DFT results

monoclinic TiVO4 (space group #14) by LDA (remark: doubtful) → DOS within ~0.4 eV of EF 0.458 states/eV per atom, spin polarisation of the electronic states near the Fermi level 58.39 %